PBEsol ΔSCF on r²SCAN+rVV10 geometries predicts that an O atom (bonded to 2 H, and to 2 Hf of the surface; donating an H bond to O) of intact adsorbed H2O on clean m-HfO2(001) (coverage 0.95 × 10¹⁴ cm⁻²) (remark: its lab check passed, but had no case like this; the surface is metastable, as it has a lower form; at best metastable, as a reacted form is lower) has an O 1s core-level binding energy (CLBE, from the surface's pre-adsorption vacuum level, aligned to one measured peak) of 539.82 eV and an O 1s relative binding energy (substrate line set to zero) of 3.64 eV.
optB88-vdW on rev-vdW-DF2 geometries gives an ordered monolayer of the thiol C12H26S (R-SH → RS* + H*, R = dodecyl, H* on a surface anion) on pristine (0001) surface of hexagonal La2O3 (Γ = 4.99 molecules nm⁻², 2/cell) (remark: this kind of calculation missed its lab check; such changes were mostly too negative; includes a rearrangement of the surface) a work function change upon coating (vacuum level shift, no band bending) of -0.22 eV.
rev-vdW-DF2//r²SCAN+rVV10 predicts that the reaction O-GeH3* + O3 → O-GeH2(OOOH)* (oxidant's insertion; following O-H* + Ge2H6 → O-GeH3* + GeH4; the grafted Ge is bonded to one O of the surface; GeH3 = germyl) on alpha-cristobalite SiO2 (101) surface, single silanol coverage 4.9 /nm² (A = 1.63 nm² per surface cell) (remark: not checked against measurements; one determinant describes ozone poorly) has a transition-state energy relative to the adsorbed state of 0.11 eV, a transition state energy with respect to the isolated reactants of -0.18 eV, an Ea,rev of 2.56 eV and an overall reaction barrier, maximum energy rise from any state to a subsequent state of 0.11 eV.
PBE0-D3(BJ) predicts that the gas-phase reaction Y(NMe2)3 + H2O → Y(NMe2)2(OH) + HNMe2 (remark: not checked against measurements) has a reaction entropy at 298 K and 1 bar of 34 J/(mol K).
DFT (r2SCAN) gives Sb at the Σ3 (111)[1-10] symmetric tilt grain boundary in bcc Mo (one solute atom per 0.69 nm²) (remark: only its sign was checked against measurements) a solute-induced change in the work of separation per solute atom in the Rice-Wang model, lowest-energy site on either fracture surface (negative = embrittling) of -2.04 eV and a change in the Griffith work of interfacial separation due to the solute (most stable site on either fracture surface) of -0.48 J/m².
HSE06 ΔSCF on r²SCAN geometries predicts that hydrogen in an interstitial position neighboring hafnium-site strontium (H_i–Sr_Hf) in ordered Hf0.5Zr0.5O2 (Pc, #7) (polar orthorhombic phase, Hf and Zr in alternate (001) planes, charge -3, atom: Sr with 7 O at 2.34 to 2.51 Å and 1 H at 2.40 Å, part of the defect) (remark: such values missed their lab check, which had only other elements) has a Sr 3d binding energy minus that of strontium substituting for hafnium in charge state -2 of 0.11 eV.
HSE06 (partly with r²SCAN force constants) + T-matrix and Boltzmann transport gives chlorine in an interstitial position (Cl_i) in GaN (q = +1, without phonon-carrier scattering, orientational average) (remark: the same calculation in r2SCAN missed its lab check on dopants that give free carriers; the defect's scattering is probably a little low; rough, as a distortion around the defect is nearly unstable) a lattice thermal conductivity at 300 K for a defect concentration of 1 × 10¹⁷ cm⁻³ of 235 W/(m K), a κL at 300 K with 1 × 10¹⁸ defects/cm³ of 217 W/(m K), a phonon contribution to the thermal conductivity at 300 K with 1 × 10¹⁹ defects per cm³ of 158 W/(m K), a lattice heat conductivity for 1 × 10²⁰ defects per cubic centimetre at 300 K of 59.9 W/(m K) and a lattice thermal conductivity at 300 K for a defect concentration of 1 × 10²¹ cm⁻³ of 13.4 W/(m K).
rev-vdW-DF2 predicts that an ordered monolayer of the amine C10H6F17N (R-NH2 → RNH2*, R = 1H,1H,2H,2H-perfluorodecyl) on bare α-Al2O3(1-102) (3.08 molecules per nm², 3 per cell) (remark: this kind of calculation missed its lab check) has a SAM thickness (uncoated surface's top atom to molecules' top atom, H atoms excluded) of 12.3 Å.